Simulation summary

derived from HSE06 and from an estimate of the branch point (r2SCAN) predicts that orthorhombic Ba2SiO4 (space group No. 62) has a shifted BPE referenced to the bottom of the conduction band of -3.088 eV.
derived from HSE06 and from an estimate of the branch point (r2SCAN+rVV10) predicts that ordered CdTe0.5Se0.5 (space group No. 115) has a shifted BPE referenced to the bottom of the conduction band of -0.128 eV.
derived from HSE06 and from an estimate of the branch point (r2SCAN) predicts that MgIn2GeN4 (space group No. 121) has a shifted BPE referenced to the bottom of the conduction band of 0.109 eV.
derived from HSE06 and from an estimate of the branch point (r2SCAN) predicts that ordered Ge0.125Si0.875 (space group No. 215) has a shifted BPE referenced to the bottom of the conduction band of -0.832 eV.
derived from HSE06 and from an estimate of the branch point (r2SCAN) predicts that zinc-blende ZnSe has a shifted BPE referenced to the bottom of the conduction band of -0.87 eV.
derived from HSE06 and from an estimate of the branch point (r2SCAN+rVV10) gives ordered Ba3Sb0.5P1.5 (space group No. 122) a shifted BPE referenced to the bottom of the conduction band of 0.071 eV.
derived from HSE06 and from an estimate of the branch point (r2SCAN) gives hexagonal InGaO3 (space group No. 194) a shifted BPE referenced to the bottom of the conduction band of 0.142 eV.
derived from HSE06 and from an estimate of the branch point (r2SCAN) gives MgZnS2 (space group P-4m2) a shifted BPE referenced to the bottom of the conduction band of -1.454 eV.
derived from HSE06 and from an estimate of the branch point (r2SCAN+rVV10) gives ordered Ga0.5Al0.5P (space group No. 115) a shifted BPE referenced to the bottom of the conduction band of -1.345 eV.
derived from HSE06 and from an estimate of the branch point (r2SCAN) predicts that Zn3TeSe2 (space group Cc) has a shifted BPE referenced to the bottom of the conduction band of -0.935 eV.
derived from HSE06 and from an estimate of the branch point (r2SCAN+rVV10) gives Ga2GeSe (space group No. 122) a shifted BPE referenced to the bottom of the conduction band of -0.873 eV.
derived from HSE06 and from an estimate of the branch point (r2SCAN) predicts that GaSiO3 (space group P-31m) has a shifted BPE referenced to the bottom of the conduction band of -2.586 eV.